Simulation summary

Task: estimate the r2SCAN meta-GGA result for the Pt-Au compound Pt$_5$Au (P4/mmm) (pressure: 5 GPa).
Answer: V/N 15 Å³ per atom